{"formula": "bare α-Al₂O₃ (11̄02) substrate", "case": "surface Al atom (bonded to 5 O, and to N of the adsorbate; 0.2 Å below the adsorbate-free surface's top heavy atom) beside intact adsorbed pyridine, coverage 0.82 per nm²", "xc": "r2SCAN ΔSCF on r2SCAN+rVV10 geometries", "remark": "its calibration, in a metal, may not carry over", "E_B(Al 2p3/2) (adsorbate-free surface E_vac = 0, calibrated to one experimental line) [eV]": 79.07}